When TiO2 in the rutile structure with Ge occupying 1 of the Ti sites in 8 formula units (P1 phase, (110) film epitaxially constrained to the SnO2 lattice, ideal rutile frame with a ≤ b) is calculated with PBEsol (remark: not checked against measurements; for one orientation of the dopants; the cell is polar, so this may be a frozen ferroelectric's response; undoped rutile TiO2 comes out much too soft; includes local shifts around the defects), the ionic polarization calculated from formal charges is 21.7 μC/cm².